First-principles data

amorphous 4:1:1 indium-gallium-zinc oxide, Zn atom (bonded to 4 O; 3.50 Å from the defect) at interstitial H (charge -1; as a hydroxyl; nearest metals Ga at 2.5 Å, Zn at 2.7 Å, In at 2.7 Å, Zn at 3.1 Å and In at 3.2 Å) | r2SCAN (remark: not checked against measurements; a learned potential made the glass; it may ionize in a larger cell; metals trap two of the electrons, and in HSE06 such forms are almost never as stable as charge +1; without the cell's charged background, about 0.2 eV higher per unit of positive charge; with the core hole its sign may differ) | Zn 1s BE shift (initial state only) vs. mean Zn BE of the defect-free film 0.35 eV | initial-state zinc 1s core-electron binding energy minus that of the same atom without the defect -0.07 eV
interstitial O in non-crystalline In-Zn oxide of metal ratio In:Zn = 1:3, site that at defect charge 0 hosts a peroxo group, with three O–Zn bonds of 1.98, 2.04 and 2.42 Å from one O and two of 1.98 and 2.04 Å from the other | HSE06 (remark: a learned potential made the glass; not checked against measurements, and a related check on crystals missed; a single hole may be bound too weakly; one site in one model) | charge-state transition level (−/0) under the CBM -0.41 eV | charge-state transition level (2−/−) under the CBM 1.10 eV | charge-state transition level (−/0) referenced to the VBM 2.48 eV | charge-state transition level (2−/−) referenced to the VBM 0.97 eV
HNCO adsorbed on hydroxylated α-Al2O3(0001), with 15.3 bridging OH per nm², coverage 0.73 per nm², intact | RPBE-D3//r2SCAN+rVV10 (remark: not checked against measurements) | Ead (negative values indicate attraction to the surface) -0.67 eV
ferroelectric LiNbO3 [R3c], Zn in an interstitial position | HSE06 (remark: a lower state may be missing; the guest may have taken a host atom's site; this method missed its lab check on levels) | E_ZPL (hole capture, initial charge +1) 4.56 eV | dFC (hole capture, initial charge state +1) 0.51 eV | average phonon energy for hole capture in charge state +1 48 meV | lower bound on the HR factor for hole capture at charge +1 10.5 | classical NMP hole-capture barrier (initial charge state +1) 8.13 eV | photoluminescence peak energy for radiative recombination of a valence-band hole with the defect in charge state +1 4.06 eV
V_O centre in the near-interface region of the SiO2/4H-SiC(11-20) system, d = 3.1 Å from interface 1 into a-SiO2, local coordination 2 × Si | HSE06 (remark: one site in one model; shallow levels aren't counted) | thermodynamically stable charge state over the entire 4H-SiC band gap 0.00 e
(100) facet of CoSi, Co/Si-terminated, with adsorbed CH3O, simulation cell of 1.17 nm² in the surface plane | rev-vdW-DF2 (remark: not checked against measurements) | adsorbate formation energy, averaged over all adsorbates at 0.9/nm², with respect to CH4(g), H2O(g) and H2(g) 0.12 eV | adsorbate formation energy, averaged over all adsorbates at 2.6/nm², with respect to CH4(g), H2O(g) and H2(g) 0.13 eV | adsorbate formation energy, averaged over all adsorbates at 5.1/nm², with respect to CH4(g), H2O(g) and H2(g) 0.19 eV | adsorbate formation energy, averaged over all adsorbates at 6.0/nm², with respect to CH4(g), H2O(g) and H2(g) 0.30 eV
gas-phase reaction SiMe3(NC4H8) + H2O → SiMe2(NC4H8)(OH) + CH4, NC4H8: pyrrolidino | r2SCAN-D4//PBE0-D3(BJ) | molar enthalpy of reaction, Δ_rH_m, at 298 K -114.4 kJ mol⁻¹
c-Si, Mn in an interstitial position, total magnetic moment 4 μB for q = +1 and 3 μB for q = 0 | r2SCAN (remark: such energies were too low in their lab check) | vertical emission energy for radiative capture of an electron by the defect in charge state +1 0.23 eV | optical ionization energy (vertical) for electron detrapping from charge 0 0.38 eV | Eem for hole capture at q = 0 (vertical, if radiative) 0.39 eV | optical ionization energy (vertical) for hole detrapping from charge +1 0.54 eV
gas-phase reaction RuCl3 + SiH4 → RuHCl2 + SiH3Cl | PBE0-D3(BJ) (remark: not checked against measurements) | molar enthalpy of reaction, Δ_rH_m, at 298 K -62.5 kJ mol⁻¹ | reaction entropy at 298 K and 1 bar 12 J/(mol K)
SrTiO3 in the perovskite structure with 1 La and 1 Al substituting for Sr and Ti, respectively, per 4 f.u., lowest arrangement found, (001) film clamped to the lattice of SrVO3, space group P2, pseudocubic axes a ≤ b, single domain at 0 K and fixed strain | LDA (remark: the same calculation in r2SCAN+rVV10 missed its lab check; for one orientation of the dopants; omits the quantum motion that keeps real SrTiO3 non-polar) | average static dielectric constant 71.1 | static dielectric constant perpendicular to the film 60.8 | εa(0) 59.4 | static dielectric constant along b 93.2 | static εr along c 60.8
α-cristobalite SiO2(101) with 4.9 single silanols per nm², reaction O-HfCl3* + H2Se → O-HfCl2(SeH)* + HCl (co-reactant's ligand exchange; following O-H* + HfCl4 → O-HfCl3* + HCl; the grafted Hf is bonded to one O and one OH of the surface), 1.63 nm² cell | transition-state theory on r2SCAN+rVV10 (remark: this method missed its lab check on barriers; a lower path may exist; the products lie above the transition state) | log₁₀ of the rate of crossing the barrier from the gas, per free site, in s⁻¹, at p = 1 Torr and T = 100 °C -4.5 | log₁₀ of the rate of crossing the barrier from the gas, per free site, in s⁻¹, at p = 1 Torr and T = 200 °C -3.2 | log₁₀ of the rate of crossing the barrier from the gas, per free site, in s⁻¹, at p = 1 Torr and T = 300 °C -2.4 | log₁₀ of the rate of crossing the barrier from the gas, per free site, in s⁻¹, at p = 1 Torr and T = 400 °C -1.8 | log10 of the surface reaction rate constant in s⁻¹, starting from the adsorbed state, at 100 °C 0.5 | log10 of the surface reaction rate constant in s⁻¹, starting from the adsorbed state, at 200 °C 2.9
Ni/Si-terminated NiSi(111) with one Ni atom 4.0 Å below the surface replaced by Ti, b < a < c setting | BEEF-vdW on rescaled rev-vdW-DF2 geometries (remark: the same calculation in rev-vdW-DF2 missed its lab check on pure metals) | energy to replace one nickel atom with titanium, using solid titanium and ferromagnetic solid nickel as reservoirs 1.05 eV
SiC [P6_3mc], S_Si at a single Shockley stacking fault (1SSF) of type (3,1) on (0001), 4H structure, Zhdanov indices listed towards the silicon face, 0 charge state, its cubic site in the unfaulted crystal taken as zero | HSE06 on r2SCAN geometries (VASP) (remark: not checked against measurements; a lower structure may be missing) | relative defect energy ΔE at a cubic (k) site 0.9 Å from the fault mid-plane towards the anion-polar face -0.060 eV | site energy ΔE in a hexagonal (h) stacking environment, 1.6 Å from the centre of the planar defect towards the cation-terminated face 0.026 eV
reaction HI* + O* → OH* + I* on Si-terminated hexagonal MoSi2(10-11) | harmonic transition-state theory on optB88-vdW//rev-vdW-DF2 (remark: the same calculation in rev-vdW-DF2 missed its lab check on barriers; the surface itself rearranges) | log10 of the reverse rate constant in s⁻¹ at 300 °C, per site at unit coverages 1.8
outward diffusion of C at the W(110) surface, 1.8 C atoms/nm², from its most stable site up to 2.15 Å deep to that on the surface | BEEF-vdW + harmonic transition-state theory on rescaled rev-vdW-DF2 geometries and vibrations | decimal logarithm of the rate constant k in reciprocal seconds at 200 °C 2.7 | decimal logarithm of the rate constant k in reciprocal seconds at 300 °C 4.6 | decimal logarithm of the rate constant k in reciprocal seconds at 400 °C 5.9
clean (0001) surface of ruthenium, bis(ethylcyclopentadienyl)ruthenium adsorbed on a full inhibitor layer of pivalic acid (bound by tBuCOOH → C5H9O2* + ½ H2; 3.8 per nm²), lateral cell area: 1.57 nm² | transition-state theory on rev-vdW-DF2//r2SCAN+rVV10 (remark: not checked against measurements; with estimated vibrations) | log10(k_des/s⁻¹) for molecular desorption at 150 °C 12.6